Calculated properties

- Mg₂Ni₃Si₂ in Pmma, no. 51: r2SCAN C_abs/V of a small sphere in water (400–700 nm) 21 μm²/μm³, C_abs/V of a small sphere in water (700–1350 nm) 4.6 μm²/μm³